ordered BeTe$_{0.75}$Se$_{0.25}$ (No. 115) by DFT (r2SCAN) -> K$_{0}$ 63 GPa
ZrVO$_{4}$ (No. 13) by r2SCAN+rVV10 (remark: the magnetic order is undecided) -> magnetization M 0.17 μB per atom
NiGeO$_{3}$ (No. 148) by hybrid DFT (HSE06) -> heat of formation -1.63 eV atom⁻¹
tetragonal spinel LiMn$_{2}$O$_{4}$ by DFT (r2SCAN) -> mass density 4.35 g/cc, energy relative to the most stable decomposition products 20 meV per atom, E$_{coh}$ 4.91 eV atom⁻¹, DOS(E$_{F}$) 0.43 per eV per atom [experimental value: LiMn2O4 (spinel, Fd-3m): density 4.2 g/cm³ (theoretical (X-ray) density)]
ordered Sr$_{0.25}$Ca$_{0.75}$O (No. 166) by hybrid DFT (HSE06) -> heat of formation -2.92 eV atom⁻¹
Hf3V2Ge3 (P63/mcm), (10-10) surface by DFT (r2SCAN) -> molecular NH$_{3}$ adsorption energy (DFT, r2SCAN) -0.94 eV
(2 2 1) Ti$_{6}$ZnGa surface (No. 200) by DFT (r2SCAN) -> workfunction 3.65 eV
Sr$_{6}$YRh(BO$_{3}$)$_{6}$ (No. 148) by DFT (r2SCAN) -> magnetization M 0.00 μB per atom